First-principles data

When a (211) slab of Sc-Rh-In compound Sc3Rh4In (Im-3m, No. 229) is calculated with r2SCAN, the surface energy per unit area is 1.94 J m⁻².